{"compound": "CaMnZnF6", "space_group": "P312", "method": "DFT-PBEsol", "highest spin magnetic moment among all atomic sites [μ_B]": 4.449}
{"compound": "RhTeBr", "space_group": "P3m1", "method": "rev-vdW-DF2", "volume [Å^3/atom]": 24.9}
{"compound": "Mg7S5Se2", "space_group": "R-3m", "system": "-2.4% biaxial strain parallel to (0001)", "method": "HSEsol", "calculated direct gap Eg,dir [eV]": 3.779}
{"compound": "C3IN", "space_group": "P21/m", "method": "vdW-DF-C09", "remark": "doubtful: it relaxed to a cell whose proportions differ from the given one's by over 8%", "volume [Å^3/atom]": 19.3}